Si substituting for Al (4-fold site) in ScAl3C3 in P63/mmc (1 in 18) was studied in LAK (remark: doubtful: it includes the strain energy of another functional's geometry), where its substitution energy equals 0.7 eV.